{"formula": "amorphous HfO2 surface with an OH density of 6.7 nm⁻²", "case": "reaction O-H* + Hf(NMe2)4 → O-Hf(NMe2)3* + HNMe2 (Hf(NMe2)4 = tetrakis(dimethylamido)hafnium) at a full inhibitor layer of (3-aminopropyl)triethoxysilane (bound by APTES + H* → SiC7H18NO2* + C2H6O; 1.7 per nm²), less one molecule per cell,, 1.19 nm² slab cell, gas phase at 10 Pa", "xc": "transition-state theory on r2SCAN+rVV10", "remark": "not checked against measurements; one patch of a glass that a learned potential made; the reference layer relaxed to a lower form; with estimated vibrations", "Arrhenius activation energy of the surface reaction starting from the adsorbed state at 250 °C [eV]": 0.35, "log10 of the prefactor of the reaction from the adsorbed state in s⁻¹ at 250 °C": 13.1, "log10 of the first-order rate constant for reaction of the adsorbed species, in s⁻¹, at 250 °C": 9.7, "log10(k_rev/s⁻¹) at 250 °C": 8.4, "log10 of the reaction probability per impingement at T = 250 °C": 0.0}